Calculated properties

optB88-vdW run on HgZn₄SeS₃Te in No. 6 (remark: doubtful: it includes the strain energy of another functional's geometry) finished: mixing energy relative to HgZn₄Se₄Te and HgZn₄S₄Te in the R3m structure = 6.492 meV per atom
TM run on rubidium magnesium rhodium chloride RbMgRhCl₆ in No. 149 finished: calculated electronic band gap = 2.16 eV